LAK on r²SCAN geometries run on amorphous In-Ga-Zn oxide (In:Ga:Zn = 4:2:3), O atom (bonded to 3 In; 3.94 Å from the defect) at interstitial H (charge +1; as a hydroxyl; nearest metals Zn at 2.3 Å, In at 2.6 Å, In at 2.6 Å, Zn at 2.6 Å and In at 3.0 Å) (remark: such values missed their lab check; a learned potential made the glass; the structure isn't a minimum in HSE06; includes a lasting rearrangement of the glass) finished: ¹⁷O quadrupolar coupling constant C_Q = 3.43 MHz
LAK on r²SCAN geometries run on amorphous InGaZnO₄ quenched at 3 K/ps, O atom (bonded to 2 In, 1 Ga and 1 Zn; to 2 In and 1 Ga without the defect; 2.16 Å from the defect) at an O vacancy holding one H (charge -1; as H on metal; the missing O was bonded to 2 In and 1 Zn; nearest metals In at 1.8 Å, In at 1.8 Å, Zn at 2.0 Å, Ga at 3.0 Å and Ga at 3.4 Å) (remark: such values missed their lab check; a learned potential made the glass; metals trap two of the electrons, and in HSE06 such forms are almost never as stable as charge +1) finished: ¹⁷O quadrupolar coupling constant C_Q = 3.04 MHz